First-principles data

HSE06 run on HfZrO4 (Pc), Ga on Hf's site next to Ta on Hf's site, polar orthorhombic phase, Hf and Zr in alternate (001) planes, charge +1, spin 1/2, about C1 symmetry, nucleus: Hf with 7 O at 2.03 to 2.37 Å, 2.37 Å from the atom with the most spin (remark: a lower, rearranged state exists; the isotropic part lacks core polarization) finished: principal ¹⁷⁷Hf hyperfine value (smallest in size) = -11.2 MHz, principal ¹⁷⁷Hf hyperfine value (middle in size) = -11.9 MHz, principal ¹⁷⁷Hf hyperfine value (largest in size) = -12.6 MHz
HSE06 run on monoclinic HfO2 (P21/c), F on O's site next to S on O's site, charge 0, spin 1/2, on the O site with 3 Hf at a mean 2.08 Å and the O site with 3 Hf at a mean 2.08 Å, about C1 symmetry, nucleus: Hf with 7 O at 2.04 to 2.27 Å, 5.61 Å from the atom with the most spin (remark: hardly checked against measurements for such a metal; this charge is never the stable one; the orbital term is left out, and may be large; the isotropic part lacks core polarization) finished: principal ¹⁷⁷Hf hyperfine value (smallest in size) = 9.49 MHz, principal ¹⁷⁷Hf hyperfine value (middle in size) = 10.2 MHz, principal ¹⁷⁷Hf hyperfine value (largest in size) = 10.4 MHz